DFT results

crystal & method & remark & E [GPa] & average coordination number & mean bond length ⟨d⟩ [Å] & formation energy per atom (E_form) [eV/atom] & pressure (−Tr(σ)/3) [GPa] \\
\hline
a-B₄₂C₂₂N₃₆ (density 3.137 g/cm³) & r2SCAN+rVV10 & a learned potential made the glass & 571 & 3.79 & 1.553 & -0.416 & 13 \\